Ti$_4$ON$_4$ (I4/m) (spin-orbit: if heavy) was studied in r2SCAN meta-GGA, where its electrical resistivity of a square nanowire 8 nm wide at 300 K (r2SCAN, with any SOC correction) equals 20.6 micro-ohm cm.

Within r2SCAN meta-GGA, Nb$_3$Tc$_2$Ru$_2$Zn$_2$ (I4/mmm) (spin-orbit: if heavy) is found to have an electrical resistivity of a square nanowire 8 nm wide at 300 K (r2SCAN, with any SOC correction) of 36.5 micro-ohm cm.